{"formula": "Cu1 S7 Se2", "sg": "C2", "case": "spin polarization neglected", "xc": "PBE", "density [g/cm³]": 1.99, "cohesive energy [eV/atom]": 2.99}